Computed values

Formula; Symmetry; System; Functional; Remark; Result
HgGa4Sb4Te; R3m; -; r2SCAN+rVV10; -; "vibrational Helmholtz free energy at 50 K 23 meV per atom; vibrational Helmholtz free energy at 100 K 16 meV per atom; vibrational Helmholtz free energy at 200 K -10 meV per atom; vibrational Helmholtz free energy at 298 K -48 meV per atom; vibrational Helmholtz free energy at 600 K -207 meV per atom; vibrational Helmholtz free energy at 1000 K -479 meV per atom"
Cu3NbO4; I-42m; electrons; HSE06 with spin–orbit coupling; -; "Seebeck coefficient S at T = 900 K and doping concentration 1e+18 cm⁻³ -550 μV K⁻¹; Seebeck coefficient S at T = 900 K and doping concentration 1e+19 cm⁻³ -354 μV K⁻¹; Seebeck coefficient S at T = 900 K and doping concentration 1e+20 cm⁻³ -169 μV K⁻¹"
SrAl2S4; Fddd; -; r2SCAN meta-GGA; -; "mean force-constant self-term for Sr 62 N/m; mean force-constant self-term for Al 213 N/m; mean force-constant self-term for S 146 N/m"
Ag2CdSnS4; Pmn21; -; HSE06 with spin–orbit coupling; -; "intrinsic a-axis conductivity per unit relaxation time (σa/τ) at T = 900 K 0.00096 ×10¹⁸ per Ω m s; undoped electrical conductivity over relaxation time along the b axis at 900 K 0.00075 ×10¹⁸ per Ω m s; undoped electrical conductivity over relaxation time along the c axis at 900 K 0.00085 ×10¹⁸ per Ω m s"
wurtzite-derived Mg2SbN3; -; electron carriers; HSE06 with spin–orbit coupling; -; "Seebeck coefficient S at T = 900 K and doping concentration 1e+18 cm⁻³ -459 μV K⁻¹; Seebeck coefficient S at T = 900 K and doping concentration 1e+19 cm⁻³ -265 μV K⁻¹; Seebeck coefficient S at T = 900 K and doping concentration 1e+20 cm⁻³ -104 μV K⁻¹"
CaRh2B2; Fddd; at 300 K; r2SCAN meta-GGA; "metallic, and in good metals electrons carry most of the heat; the lattice part leaves out scattering by electrons, so may be too high"; "electron thermal conductivity ke at 300 K (WF law) 19 W/m-K; κ_lat (a axis) 14 W/m-K; κ_lat (b axis) 15 W/m-K; lattice thermal conductivity κl in the c direction 14 W/m-K"
α-mercuric iodide; P42/nmc; hole transport; r2SCAN with spin–orbit coupling; -; "Seebeck coefficient S at T = 300 K and doping concentration 1e+18 cm⁻³ 413 μV K⁻¹; Seebeck coefficient S at T = 300 K and doping concentration 1e+19 cm⁻³ 228 μV K⁻¹; Seebeck coefficient S at T = 300 K and doping concentration 1e+20 cm⁻³ 103 μV K⁻¹; Seebeck coefficient S at T = 300 K and doping concentration 1e+21 cm⁻³ 54 μV K⁻¹"
SrGa4S7; Pmn21; at 600 K; r2SCAN meta-GGA; -; "phonon frequency at which cumulative κ_lat reaches 50% of the total 30 cm⁻¹; phonon frequency at which cumulative κ_lat reaches 90% of the total 140 cm⁻¹"